Simulation summary

Within HSE06 ΔSCF on r2SCAN+rVV10 geometries, an I atom (in GeI2; bonded to Ge; one of 2 alike) of the adsorbed product of the step O-H* + O-GeI3* → (O)2GeI2* + HI (earlier: GeI4 binds at O-H and loses I as HI) on SiO2 (amorphous, 4.1 surface OH per nm²) (at a coverage of 0.69/nm²) (remark: its lab check passed, but had no case like this; one small patch, and a learned potential made the glass; the surface is metastable, as it has a lower form; the product may have lower forms) is found to have an I 3d5/2 binding energy (referenced to the vacuum level of the adsorbate-free surface, calibrated to one measured line) of 626.57 eV.